Computed values

Q: What does PBE0-D3(BJ)/SMD//B3LYP-D4 with no outer waters give for [Zr(OH)₄(H₂O)₂](aq) + C₂H₂O₄(aq) = [Zr(C₂O₄)(OH)₂(H₂O)₃](aq) + H₂O (ligand, in any protonation state: oxalate) (remark: not checked against measurements, and ωB97M-V/SMD's mean absolute error on binding constants is 8.1 log units)?
A: The decadic logarithm of Keq at 25 °C is 14.6.

Task: estimate the rev-vdW-DF2 result for Ni(CH3N(CH2)CH2CH(CH3)O) adsorbed on Ni-terminated δ-Ni2Si(100) (axes b < a < c) (remark: this method missed its lab check).
Answer: reaction energy of formation from solid nickel and the gases CH₄, NH₃, H₂O and H₂ 3.58 eV

Task: estimate the PBE0-D3(BJ)//ωB97X-D3(BJ) result for gaseous Sn(OMe)⁻ (triplet, anion of: methoxotin) (remark: the singlet is spin-contaminated, so the true gap is probably about twice this).
Answer: triplet-to-singlet electronic energy change 0.21 eV

Task: estimate the r2SCAN+rVV10 result for wurtzite Al0.67Sc0.33N with La on 16.7% of the cation sites ((0001) film at +2% biaxial strain, one quasi-random Al24Sc16La8N48 cell) (remark: not checked against measurements).
Answer: lattice parameter a 3.485 Å and lattice parameter c 5.037 Å

Q: What does DFT (r2SCAN) give for an In atom (bonded to 5 O at 2.09 to 2.28 Å) in amorphous In2O3 (defect-free, quenched sample 1) (remark: such values missed their lab check, which had only other elements; a learned potential made the glass)?
A: The ¹¹⁵In NQCC (C_Q) is 267 MHz and the asymmetry ηQ of the quadrupole coupling tensor is 0.60.

Task: estimate the ωB97X-D3(BJ) result for gaseous ZnMeBr⁻ (doublet, anion of: bromo(methyl)zinc).
Answer: zero-point energy 0.944 eV, lowest harmonic vibrational frequency 33 cm^-1 and highest normal-mode frequency (harmonic) 3111 cm^-1

Q: What does harmonic transition-state theory on optB88-vdW//rev-vdW-DF2 give for the reaction Al(N(CH3)2)(CH3)* → Al(N(CH3)2)* + CH3* on Al-terminated Al3Ta(110) (remark: the same calculation in rev-vdW-DF2 missed its lab check on barriers)?
A: The log10 of the forward rate constant in s⁻¹ at 200 °C is 0.7, the log10 of the forward rate constant in s⁻¹ at 300 °C is 2.7, the log10 of the forward rate constant in s⁻¹ at 400 °C is 4.1 and the log10 kb (s⁻¹ per site, unit coverages) at 300 °C is 9.8.

Q: What does DFT (r2SCAN) give for an In atom (bonded to 5 O; to 6 O without the defect; 2.29 Å from the defect) at an O vacancy (charge 0; the missing O was bonded to 3 In; nearest metals In at 1.8 Å, In at 2.3 Å, In at 2.3 Å, Ga at 3.6 Å and Zn at 3.6 Å) in reduced-density amorphous InGaZnO₄ (ρ = 5.53 g cm⁻³) (remark: such values missed their lab check, which had only other elements; a learned potential made the glass)?
A: The ¹¹⁵In NQCC (C_Q) is 169 MHz and the asymmetry ηQ of the quadrupole coupling tensor is 0.52.

Task: estimate the dielectric-dependent range-separated hybrid r2SCAN result for interstitial B inside the layer in free-standing monolayer 2H-MoSe2 (remark: such values missed their lab check).
Answer: trap level Et − Ev (0/+) 0.96 eV, trap depth Ec − Et (0/+) 1.48 eV, ε(+1/0) − E_vac -5.03 eV, trap level Et − Ev (-/0) 1.58 eV, trap depth Ec − Et (-/0) 0.86 eV and ε(0/-1) − E_vac -4.41 eV

Task: estimate the HSE06 on r2SCAN+rVV10 geometries result for a vacuum-separated ZrO₂ (101) slab containing 7 cation planes and constructed from the nonpolar orthorhombic structure (space group Pbcn) (indexed with a = 5.0 Å, b = 5.6 Å, c = 5.2 Å, no adsorbates) (remark: this method missed its lab check; the Pbcn crystal isn't quite a minimum; the k-mesh can miss a band edge).
Answer: bulk-referenced ionization potential on the side with the higher vacuum level 7.51 eV and bulk-referenced ionization potential on the side with the lower vacuum level 6.85 eV

Q: What does harmonic transition-state theory on r2SCAN+rVV10//rev-vdW-DF2 give for the transfer of one O atom from adsorbed cyclo[CH(O)CHCHCHCHCH] to the Rh(211) surface to leave adsorbed C₆H₆ (remark: the same calculation in rev-vdW-DF2 missed its lab check on barriers; the slab's lower magnetic state isn't used)?
A: The log10 of the forward rate constant in s⁻¹ at 200 °C is 6.4, the log10 of the forward rate constant in s⁻¹ at 300 °C is 7.6, the log10 of the forward rate constant in s⁻¹ at 400 °C is 8.5 and the log10 kb (s⁻¹ per site, unit coverages) at 300 °C is -3.5.

Task: estimate the scalar-relativistic LDA result for the Ge + Ge system (two neutral atoms in free space) (lowest potential curve found, separated-atom asymptote set to zero) (remark: not checked against measurements).
Answer: E_int at R = 0.25 Å 10382.5 eV, E_int at R = 0.3 Å 6833.2 eV, E_int at R = 0.35 Å 4501.8 eV, E_int at R = 0.4 Å 3091.1 eV, E_int at R = 0.45 Å 2213.2 eV and E_int at R = 0.5 Å 1612.6 eV

Task: estimate the r2SCAN-D4/SMD//B3LYP-D4 with 12 explicit outer waters result for the aqueous equilibrium [MoO(OH)3(H2O)] ⇌ [MoO(OH)4]⁻ + H⁺ (remark: the same calculation in ωB97M-V/SMD missed its lab check; the method's mean absolute error on like measurements is 2.6 log units).
Answer: dissociation constant (pKa, 25 °C) 2.8

Task: estimate the r2SCAN + transition-state theory with r2SCAN vibrations result for VSi2 [P6222] (0.2 at.% excess Si) (remark: this method missed its lab check on diffusion in compounds; leaves out a mechanism that could be faster; a lower path may exist; uses lower magnetic states in which it wasn't relaxed).
Answer: Arrhenius activation energy of the c-axis mass-transport diffusion coefficient of V (not the tracer coefficient) at 300 °C 4.72 eV, lg D of V parallel to c at 100 °C, mass-transport diffusivity rather than tracer diffusivity, D in cm² s⁻¹ -65.9, lg D of V parallel to c at 300 °C, mass-transport diffusivity rather than tracer diffusivity, D in cm² s⁻¹ -43.8, lg D of V parallel to c at 400 °C, mass-transport diffusivity rather than tracer diffusivity, D in cm² s⁻¹ -37.7, c-axis diffusion prefactor D0 for net mass transport of V (non-tracer) 0.004 cm²/s and activation volume for net-transport (non-tracer) diffusion of V along the c axis 0.56 atomic volumes

Q: What does transition-state theory on rev-vdW-DF2//r2SCAN+rVV10 give for dicarbonyl(methylcyclopentadienyl)(nitrosyl)molybdenum adsorbed on a full inhibitor layer of acetylacetone (enol) (bound by Hacac → C5H7O2* + ½ H2; 3.3 per nm²) on bare Mo(110) (1.54 nm² cell) (remark: not checked against measurements; with estimated vibrations)?
A: The log10(k_des/s⁻¹) for molecular desorption at 150 °C is 12.7.

Task: estimate the rev-vdW-DF2 result for the W cluster of 2 atoms on β-Si₃N₄(101̄0) carrying 4.5 NH₂/nm² and 4.5 NH/nm² (most favorable adsorption geometry found, cluster unreacted with the surface) (remark: the same calculation in r2SCAN+rVV10 missed its lab check; may include a change of the surface itself; rests on an intact structure that is metastable against reacting with the surface).
Answer: energy released per atom when isolated adatoms aggregate into the cluster (positive if exothermic) 2.54 eV and E_(N−1) + E1 − EN (adsorbed clusters and isolated adatom) 5.08 eV

Task: estimate the scalar-relativistic r2SCAN result for the Ti + Ti system (two neutral atoms in free space) (lowest potential curve found, separated-atom asymptote set to zero) (remark: not checked against measurements; r2SCAN's free Ti atom has a configuration that isn't the lowest in CCSD(T)).
Answer: E_int at R = 0.8 Å 167.6 eV, E_int at R = 0.9 Å 104.6 eV, E_int at R = 1 Å 63.79 eV, E_int at R = 1.1 Å 38.44 eV, E_int at R = 1.2 Å 22.39 eV and E_int at R = 1.3 Å 12.17 eV

Task: estimate the r2SCAN-D4//ωB97X-D3(BJ) result for the dissociation of an isolated CF₂I₂ molecule into CFI₂ and F⁻ upon capture of a free electron (remark: not checked against measurements).
Answer: thermodynamic threshold energy at 0 K 1.31 eV

Q: What does DFT (r2SCAN) give for Pd on Si's site in zinc-blende GeSi [F-43m] (ordered model, neutral) (remark: rough, as its electronic state depends on the k-points; rough, as an atom is too loosely held to be harmonic)?
A: The bond-stretching force constant k between Pd and its nearest Ge neighbor is 7.7 eV/Å², the k_stretch(Pd–Ge) for the 2nd closest Ge atom to Pd is 7.0 eV/Å², the Pd–Ge bond-stretching force constant k (3rd closest Ge atom) is 6.5 eV/Å² and the k_stretch(Pd–Ge) for the 4th nearest Ge is 5.8 eV/Å².

Task: estimate the rev-vdW-DF2//r2SCAN+rVV10 result for bis(cyclopentadienyl)cobalt adsorbed on a full inhibitor layer of bis(dimethylamino)dimethylsilane (bound by SiMe2(NMe2)2 + H* → SiC4H12N* + C2H7N; 2.1 per nm²) on amorphous SiO2 with 4.1 OH per nm² (1.45 nm² cell) (remark: not checked against measurements; one patch of a glass that a learned potential made; the slab has a lower form).
Answer: molecular E_ads, negative for exothermic adsorption -0.69 eV

Q: What does rev-vdW-DF2//r2SCAN+rVV10 give for the reaction aniline → NHPh* + H* (by N-H scission) on hydroxyl-covered hexagonal La₂O₃(0001) (OH coverage 10.0 nm⁻²) (lateral cell area: 1.20 nm²) (remark: r2SCAN+rVV10 missed its lab check on barriers; includes a rearrangement of the surface; the slab has a lower form; the surface has many forms, and lower ones may exist)?
A: The ΔE‡ (from the adsorbed state) is 0.34 eV.

Q: What does DFT (r2SCAN) give for polar orthorhombic Hf₀.₅Zr₀.₅O₂ with Ti substituting for 6.25% of the cations (biaxially strained (+2%) (111) film, one Hf₁₅Zr₁₅Ti₂O₆₄ special quasi-random supercell, monodomain state, direction 1 the long axis and direction 3 the polar axis, with P measured from fluorite) (remark: not checked against measurements)?
A: The elastic tensor component C11 is 186 GPa, the elastic tensor component C22 is 359 GPa, the elastic tensor component C33 is 360 GPa, the elastic tensor component C23 is 104 GPa, the elastic tensor component C13 is 33 GPa and the elastic tensor component C12 is 60 GPa.

Q: What does r2SCAN+rVV10 give for one H2O molecule in Si₂₇C₁₈O₄₅H₅₄ supercell representing low-k OSG (SiCOH) with 2 terminal methyls per 3 Si (closest guest–host pair H···H at 2.08 Å, in one cell's bottleneck centred 2.37 Å from the nearest atom of the glass without the guest) (remark: the glass is a bond-switching model; a lower path may be missing)?
A: The jump distance is 1.6 Å, the maximum host-atom displacement between the endpoints of the migration step is 0.6 Å, the Em of that single hop from its higher-energy site (coarser settings) is 0.01 eV and the energy barrier for that single jump from its lower-energy side at coarser settings is 0.03 eV.

Task: estimate the r2SCAN+rVV10//rev-vdW-DF2 result for the reaction Ru(cymene)(chd)* → Ru(cyclo[C(CH(CH3)2)CHCHC(CH2)CHCH])(chd)* + H* on Ru(0001) precovered with 0.6 cymene per nm² (1.59 nm² cell, chd: 1,3-cyclohexadiene, cymene: p-cymene) (remark: the same calculation in rev-vdW-DF2 missed its lab check on clean surfaces' barriers; any barrier to entering the layer is left out).
Answer: saddle-point energy with respect to the gaseous reactant -1.46 eV

Q: What does HSE06 ΔSCF on r2SCAN+rVV10 geometries give for a Hf atom (in H2HfO2; bonded to 2 O, and to 2 O of the surface) of the adsorbed product of the step O-H* + O-Hf(OH)3* → (O)2Hf(OH)2* + H2O (earlier: HfCl4 binds at O-H and loses Cl as HCl, then H2O replaces the grafted group's Cl with OH, releasing HCl (three times)) on hydroxylated (1̄11) surface of monoclinic HfO₂ with 2.3 terminal and 2.3 bridging OH groups per nm² (adsorption density 0.76 nm⁻²) (remark: not checked against measurements; the product may have lower forms; less sure for a transition metal in a compound)?
A: The ΔEB(Hf 4f7/2) relative to Hf bound to 4 Cl in HfCl₄(g) is -2.64 eV.

Q: What does r2SCAN+rVV10 give for the reaction GeH2(g) + Cl* → GeH2Cl* (insertion in a surface bond) at a surface Ge atom on Cl-covered Ge(001)-2×1 (2.56 nm² cell) (remark: not checked against measurements)?
A: The adsorption energy of the reactant before it reacts (negative values mean binding) is -1.45 eV and the reaction energy from separated reactants to product is -2.38 eV.

Task: estimate the BEEF-vdW on rescaled rev-vdW-DF2 geometries result for diffusion of Si toward the bulk at the Al/Sc-terminated Al₃Sc(111) surface (starting at the energetically preferred surface site and ending at the preferred site in the first 2.15 Å below the surface, 1.1 Si atoms/nm²) (remark: not checked against measurements; the saddle leads to a state with a displaced host atom).
Answer: overall barrier height excluding zero-point energy 1.01 eV

Task: estimate the r2SCAN+rVV10 result for the reaction H2 → H* + H* on native cobalt oxide, modelled as wurtzite CoO(0001) with 5.7 bridging OH/nm² (lateral cell area: 1.40 nm²).
Answer: H–O separation at the saddle point for the bond that forms 1.72 Å, H–Co separation at the saddle point for the bond that forms 1.80 Å, H-H distance at the transition state, for a bond that the reaction breaks 0.82 Å and lower bound on the imaginary frequency of the transition state 48 cm^-1

Task: estimate the ωB97M-V//ωB97X-D3(BJ) result for the gas-phase ligand-exchange reaction B(CH₃)₃ + Si₂H₆ → BH(CH₃)₂ + CH₃SiH₂SiH₃ (remark: not checked against measurements).
Answer: enthalpy of reaction at 298 K 13.1 kJ/mol, ΔGr at 1 bar and 100 °C 4.4 kJ/mol, ΔGr at 1 bar and 200 °C 1.7 kJ/mol, ΔGr at 1 bar and 300 °C -1.1 kJ/mol and ΔGr at 1 bar and 400 °C -3.9 kJ/mol

Task: estimate the PBEsol on HSE06 geometries result for the vacancy–Ge complex (V_O–Ge_Al) in sapphire (aluminum oxide) (defect charge -2, electron spin 1/2, point symmetry ~C1).
Answer: spin population summed over all Al atoms 0.18 electrons, spin population summed over all Ge atoms 0.47 electrons and spin population summed over all O atoms 0.35 electrons

Task: estimate the RPBE result for a 3-atom Ir cluster on TiN(111) capped by 1 ML NH occupying the N sites of the following layer (most favorable adsorption geometry found, cluster unreacted with the surface) (remark: the same calculation in r2SCAN+rVV10 missed its lab check; rests on an intact structure that is metastable against reacting with the surface; an idealized termination).
Answer: energy released per atom when isolated adatoms aggregate into the cluster (positive if exothermic) 0.87 eV, E_(N−1) + E1 − EN (adsorbed clusters and isolated adatom) 1.37 eV, formation energy per atom relative to the bulk metal 3.29 eV and cohesive energy per atom of the adsorbed cluster, including its bonding to the surface, vs. free atoms (positive = bound) 3.24 eV

Task: estimate the r2SCAN+rVV10//rev-vdW-DF2 result for the CH₃O adlayer on the Ni/Si-terminated NiSi(010) surface (b < a < c) (simulation cell of 1.16 nm² in the surface plane) (remark: not checked against measurements).
Answer: adlayer energy of formation normalized per adsorbate, 0.9 adsorbates per nm², reference gases CH₄, H₂O and H₂ -0.25 eV, adlayer energy of formation normalized per adsorbate, 1.7 adsorbates per nm², reference gases CH₄, H₂O and H₂ -0.25 eV, adlayer energy of formation normalized per adsorbate, 3.5 adsorbates per nm², reference gases CH₄, H₂O and H₂ -0.27 eV, adlayer energy of formation normalized per adsorbate, 5.2 adsorbates per nm², reference gases CH₄, H₂O and H₂ -0.27 eV and adlayer energy of formation normalized per adsorbate, 6.9 adsorbates per nm², reference gases CH₄, H₂O and H₂ -0.22 eV